Task: estimate the HSE06 result for SbTeSe2 (space group #1).
Answer: calculated lowest direct bandgap 0.91 eV and calculated band gap with SOC 0.59 eV

Task: estimate the r²SCAN result for Y3Si4 (space group #71).
Answer: average surface energy γ_avg of the Wulff particle 1.102 J/m², degree of flatness of the equilibrium particle shape 1.14, elongation of the Wulff polyhedron 1.03, equilibrium morphology sphericity 0.93 and E_form (5 nm NP) -0.617 eV/atom

Q: What does r²SCAN give for Hf4Co2In3Ga2 (space group P2/m)?
A: The cell volume per atom is 18.6 Å3/atom.

Q: What does r²SCAN give for TaAu5 (space group #12)?
A: The cell volume per atom is 17.6 Å3/atom.

Task: estimate the r²SCAN result for Ru2P(112) (space group #62).
Answer: surface energy σ 1.99 J/m²

Q: What does r2SCAN+rVV10 give for AgZn2BO4(120) (space group #31)?
A: The surface energy σ is 1.04 J/m².

Q: What does r²SCAN give for AgPSe (space group #62)?
A: The net spin moment is 0.00 μB/atom.

Q: What does HSE06 give for AgIn5Se4S4 (space group #111)?
A: The calculated band gap Eg is 1.20 eV.

Task: estimate the r²SCAN result for pyrite-type SnN2.
Answer: net spin moment 0.00 μB/atom

Q: What does r²SCAN give for the (10-13) surface of Fe4Ti2O9 (space group P-3)?
A: The work function φ is 4.90 eV.

Q: What does r²SCAN give for the (131) surface of WMoB (space group Fmmm)?
A: The surface energy σ is 3.26 J/m².

Q: What does r²SCAN give for the (316) surface of Pd7InGe2 (space group I4/mmm)?
A: The work function φ is 4.49 eV.

Q: What does r2SCANh give for Sc15In16GaO48 (space group #146)?
A: The net spin moment is 0.00 μB/atom.

Q: What does HSE06 give for Lu2Sn2O7 (space group #227)?
A: The calculated band gap Eg is 4.47 eV.

Q: What does r²SCAN give for CsMo3S3(10-10) (space group #176)?
A: The H adsorption energy (r2SCAN) is 1.02 eV, the N adsorption energy (r2SCAN) is 1.72 eV and the difference in adsorption energies (H minus N) at the r²SCAN level is -0.694 eV.

Task: estimate the r²SCAN result for BaLa2Mn6Si6 (space group #139).
Answer: cell volume per atom 19.5 Å3/atom